Computed values

| compound | space group | theory | mean distance between the iridium site and the 10 closest atoms [Å] |
|---|---|---|---|
| PdIr3Ge2Si2 | Pm | DFT-PBE | 2.695 |
| Pt2PdIrSi4 | Pm, no. 6 | DFT-PBEsol | 2.627 |
| IrPdGeSi | Pm, no. 6 | DFT (LDA) | 2.636 |
| PtIrNi2Si4 | Pm, no. 6 | DFT-PBEsol | 2.551 |
| Pt2Ir2SiGe3 | Pm | DFT-PBE | 2.725 |
| CoIr2NiSi4 | Pm, no. 6 | DFT-PBE | 2.605 |
| ordered IrGe0.25Si0.75 | Pm, no. 6 | DFT-PBE | 2.690 |
| PtIrSi2 | P2_1/m, no. 11 | DFT-PBE | 2.650 |
| PdIr3SiGe3 | Pm, no. 6 | DFT-PBEsol | 2.683 |
| IrCu2Al6 | P2/m, no. 10 | DFT (r2SCAN) | 2.575 |
| IrPd2NiSi4 | Pm, no. 6 | DFT-PBEsol | 2.607 |